{"formula": "bare Ta(110) surface", "case": "reaction MoCl5 → MoCl4* + Cl* at a full inhibitor layer of aniline (bound by aniline → C6H6N* + ½ H2; 2.4 per nm²), less one molecule per cell,, 1.23 nm² cell, gas at 10 Pa", "xc": "transition-state theory on optB88-vdW//r²SCAN+rVV10", "remark": "not checked against measurements; its electronic state is in doubt; with estimated vibrations", "log10 of the rate constant from the adsorbed state in s⁻¹ at 400 °C": 10.2}
{"formula": "aminated (001) surface of monoclinic HfO2 with bridging NH2 and OH densities of 3.8 and 3.8 nm⁻², respectively", "case": "reaction O-H* + MoO2Cl2 → O-MoO2Cl* + HCl at a full inhibitor layer of aniline (bound by aniline + NH2* → C6H6N* + NH3; 3.8 per nm²), less one molecule per cell,, 1.06 nm² cell, gas at 10 Pa", "xc": "transition-state theory on optB88-vdW//r²SCAN+rVV10", "remark": "not checked against measurements; from a constrained structure, not a true saddle; the slab has a lower form; the true top may be higher; with estimated vibrations", "log10 of the rate constant from the adsorbed state in s⁻¹ at 400 °C": 4.2}
{"formula": "bare W(110) surface", "case": "reaction AlEt3 → C6H14Al* + H* (by C-H scission; AlEt3 = triethylaluminium) at a full inhibitor layer of aniline (bound by aniline → C6H6N* + ½ H2; 2.7 per nm²), 1.48 nm² cell, gas at 10 Pa", "xc": "transition-state theory on optB88-vdW//r²SCAN+rVV10", "remark": "not checked against measurements; an unconfirmed saddle; the inhibitors move aside, over an unknown barrier; with estimated vibrations", "log10 of the rate constant from the adsorbed state in s⁻¹ at 250 °C": -3.6}
{"formula": "clean (100)-oriented TiN surface", "case": "reaction Ru(cymene)(chd) → Ru(cymene)* + chd* (Ru(cymene)(chd) = (1,3-cyclohexadiene)(p-cymene)ruthenium) at a full inhibitor layer of acetylacetone (enol) (bound by Hacac → C5H7O2* + ½ H2; 3.4 per nm²), less one molecule per cell,, 1.78 nm² cell, gas at 10 Pa", "xc": "transition-state theory on optB88-vdW//r²SCAN+rVV10", "remark": "not checked against measurements; from a constrained structure, not a true saddle; its electronic state is in doubt; with estimated vibrations", "log10 of the rate constant from the adsorbed state in s⁻¹ at 250 °C": -34.9}
{"formula": "bare Ru(0001) surface", "case": "reaction [C9H15N2]* + Ru(EtCp)2 → EtCp* + [C9H15N2]Ru(EtCp)* (Ru(EtCp)2 = bis(ethylcyclopentadienyl)ruthenium) at a full inhibitor layer of 1,3-diisopropylimidazol-2-ylidene (bound by IiPr → C9H15N2* + ½ H2; 1.9 per nm²), 1.57 nm² cell, gas at 10 Pa", "xc": "transition-state theory on optB88-vdW//r²SCAN+rVV10", "remark": "not checked against measurements; from a constrained structure, not a true saddle; with estimated vibrations", "log10 of the rate constant from the adsorbed state in s⁻¹ at 250 °C": -45.9}
{"formula": "hydroxylated wurtzite ZnO(0001), with 5.6 bridging OH per nm²", "case": "reaction HfCp(NMe2)3 → Hf(C5H5)(NMe2)2* + NMe2* (HfCp(NMe2)3 = (cyclopentadienyl)tris(dimethylamido)hafnium), 1.08 nm² cell, gas at 10 Pa", "xc": "transition-state theory on rev-vdW-DF2//r²SCAN+rVV10", "remark": "this method missed its lab check on sticking probabilities; a lower, reacted state exists; includes a rearrangement of the surface; the adsorbed molecule has a nearly broken bond; the polar slab has an unscreened field; the saddle may be that of another motion; with estimated vibrations", "log10 of the rate constant from the adsorbed state in s⁻¹ at 250 °C": 5.9}
{"formula": "amorphous SiO2 film surface with an areal OH density of 4.1/nm²", "case": "reaction RuCpEt(CO)2 → Ru(C5H5)Et(CO)* + CO (RuCpEt(CO)2 = dicarbonyl(cyclopentadienyl)(ethyl)ruthenium) at a full inhibitor layer of acetic acid (bound by AcOH + OH* → C2H3O2* + H2O; 3.4 per nm²), less one molecule per cell,, 1.45 nm² cell, gas at 10 Pa", "xc": "transition-state theory on ωB97M-V//r²SCAN+rVV10", "remark": "not checked against measurements; an unconfirmed saddle; one patch of a glass that a learned potential made; the slab has a lower form; with estimated vibrations", "log10 of the rate constant from the adsorbed state in s⁻¹ at 250 °C": -6.3}
{"formula": "amorphous Ta2O5 with 4.7 OH per nm² after the reaction O-H* + MoO2(acac)2 → O-MoO2(acac)* + Hacac", "case": "reaction MoO2(acac)* + H2 → MoHO(OH)(acac)*, 1.27 nm² cell, gas at 10 Pa", "xc": "transition-state theory on optB88-vdW//r²SCAN+rVV10", "remark": "not checked against measurements; one patch of a glass that a learned potential made; the precursor's own reaction is doubtful; the reference surface relaxed to a lower form; the slab has a lower form; with estimated vibrations", "log10 of the rate constant from the adsorbed state in s⁻¹ at 250 °C": -4.8}
{"formula": "amorphous Si3N4 surface with 4.3 NH2 nm⁻² and 4.3 NH nm⁻²", "case": "reaction [C6H5O]* + Hf(NMe2)4 → NMe2* + [C6H5O]Hf(NMe2)3 (Hf(NMe2)4 = tetrakis(dimethylamido)hafnium) at a full inhibitor layer of phenol (bound by phenol → C6H5O* + H*; 1.7 per nm²), less one molecule per cell,, 1.16 nm² cell, gas at 10 Pa", "xc": "transition-state theory on optB88-vdW//r²SCAN+rVV10", "remark": "not checked against measurements; from a constrained structure, not a true saddle; its edge-sharing tetrahedra may be unusually reactive; one patch of a glass that a learned potential made; the slab has a lower form; with estimated vibrations", "log10 of the rate constant from the adsorbed state in s⁻¹ at 250 °C": 0.3}
{"formula": "bare Cu(111) surface", "case": "reaction [C5H7O2]* + Ru(chd)(CO)3 → [C5H7O2]Ru(chd)(CO)2* + CO (Ru(chd)(CO)3 = tricarbonyl(1,3-cyclohexadiene)ruthenium) at a full inhibitor layer of acetylacetone (enol) (bound by Hacac → C5H7O2* + ½ H2; 2.7 per nm²), 1.48 nm² cell, gas at 10 Pa", "xc": "transition-state theory on rev-vdW-DF2//r²SCAN+rVV10", "remark": "not checked against measurements; a structure isn't fully relaxed; from a constrained structure, not a true saddle; with estimated vibrations", "log10 of the rate constant from the adsorbed state in s⁻¹ at 250 °C": -4.7}
{"formula": "OH-covered wurtzite CoO(0001) (5.7 bridging OH/nm²) as a model for the native oxide on Co", "case": "reaction Ru(tmm)(CO)3 → Ru(tmm)(CO)2* + CO (Ru(tmm)(CO)3 = tricarbonyl(trimethylenemethane)ruthenium) at a full inhibitor layer of butanethiol (bound by BuSH + OH* → C4H9S* + H2O; 5.7 per nm²), 1.40 nm² cell, gas at 10 Pa", "xc": "transition-state theory on rev-vdW-DF2//r²SCAN+rVV10", "remark": "not checked against measurements; a structure isn't fully relaxed; from a constrained structure, not a true saddle; this method nearly closes the oxide's gap; with estimated vibrations", "log10 of the rate constant from the adsorbed state in s⁻¹ at 250 °C": -59.1}
{"formula": "Si(100)-(2×1) surface with one NH2 and one H per dimer and all NH2 groups aligned on one side of the row", "case": "reaction Si-H* + HfCl4 → Si-HfCl3* + HCl, 1.18 nm² cell, gas at 10 Pa", "xc": "transition-state theory on optB88-vdW//r²SCAN+rVV10", "remark": "r2SCAN+rVV10 missed its lab check on sticking probabilities; with estimated vibrations", "log10 of the rate constant from the adsorbed state in s⁻¹ at 250 °C": -5.5}
{"formula": "bare Co(0001)", "case": "reaction Ru(acac)2(CO)2 → Ru(acac)(CO)2* + acac* (Ru(acac)2(CO)2 = bis(acetylacetonato)dicarbonylruthenium), 1.47 nm² cell, gas at 10 Pa", "xc": "transition-state theory on rev-vdW-DF2//r²SCAN+rVV10", "remark": "this method missed its lab check on sticking probabilities; a higher saddle may lie on the way; crowded by its periodic images; the adsorbed molecule has a nearly broken bond", "log10 of the rate constant from the adsorbed state in s⁻¹ at 250 °C": 5.9}
{"formula": "(2×1) oxygen-covered Mo(110) surface (½ ML in threefold sites)", "case": "reaction RuCp2 → Ru(C5H5)* + C5H5* (RuCp2 = bis(cyclopentadienyl)ruthenium), 1.12 nm² cell, gas at 10 Pa", "xc": "transition-state theory on optB88-vdW//r²SCAN+rVV10", "remark": "r2SCAN+rVV10 missed its lab check on sticking probabilities; a higher saddle may lie on the way; with estimated vibrations", "log10 of the rate constant from the adsorbed state in s⁻¹ at 250 °C": 2.3}
{"formula": "(0001)-oriented hexagonal La2O3 with a hydroxyl-terminated surface carrying 10.0 OH sites per nm²", "case": "reaction O-H* + Ru(tmm)(CO)3 → O-Ru(CO)3(tmm·H)* (Ru(tmm)(CO)3 = tricarbonyl(trimethylenemethane)ruthenium), 1.20 nm² cell, gas at 10 Pa", "xc": "transition-state theory on ωB97M-V//r²SCAN+rVV10", "remark": "r2SCAN+rVV10 missed its lab check on sticking probabilities; includes a rearrangement of the surface; the saddle may be that of another motion; the slab has a lower form; the surface has many forms, and lower ones may exist; with estimated vibrations", "log10 of the rate constant from the adsorbed state in s⁻¹ at 250 °C": 0.4}
{"formula": "dimerized (100) face of Si0.5Ge0.5 (2×1 reconstruction, every dimer atom singly H-terminated)", "case": "reaction Si-H* + MoF6 → Si-MoF5* + HF, 1.22 nm² cell, gas at 10 Pa", "xc": "transition-state theory on rev-vdW-DF2//r²SCAN+rVV10", "remark": "this method missed its lab check on sticking probabilities; a higher saddle may lie on the way; a structure isn't fully relaxed; an electron probably moves on adsorption; one random arrangement of the alloy; with estimated vibrations", "log10 of the rate constant from the adsorbed state in s⁻¹ at 250 °C": 0.2}
{"formula": "native oxide of molybdenum, modeled as amorphous MoO3 with 4.1 OH per nm²", "case": "reaction O-H* + MoCl5 → O-MoCl4* + HCl at a full inhibitor layer of ethanol (bound by EtOH + OH* → C2H5O* + H2O; 3.4 per nm²), less one molecule per cell,, 1.46 nm² cell, gas at 10 Pa", "xc": "transition-state theory on rev-vdW-DF2//r²SCAN+rVV10", "remark": "not checked against measurements; a structure isn't fully relaxed; from a constrained structure, not a true saddle; its electronic state is in doubt; one patch of a glass that a learned potential made; the top may be a constrained point on the way into the layer; with estimated vibrations", "log10 of the rate constant from the adsorbed state in s⁻¹ at 400 °C": 9.1, "log10 of the backward rate constant (s⁻¹) at 400 °C": 12.9}
{"formula": "amorphous Al2O3 film surface with an areal OH density of 7.2/nm²", "case": "reaction O-H* + AlMe2(OiPr) → O-AlMe2* + iPrOH (AlMe2(OiPr) = isopropoxodimethylaluminium) at a full inhibitor layer of (dimethylamino)trimethylsilane (bound by SiMe3(NMe2) + H* → SiC3H9* + C2H7N; 2.7 per nm²), 1.11 nm² cell, gas at 10 Pa", "xc": "transition-state theory on r²SCAN+rVV10", "remark": "not checked against measurements; one patch of a glass that a learned potential made; the slab has a lower form; the top may be a constrained point on the way into the layer; with estimated vibrations", "log10 of the rate constant from the adsorbed state in s⁻¹ at 250 °C": 2.9, "log10 of the backward rate constant (s⁻¹) at 250 °C": 2.6, "log10 of the fraction of impinging molecules that react at 250 °C": -6.4}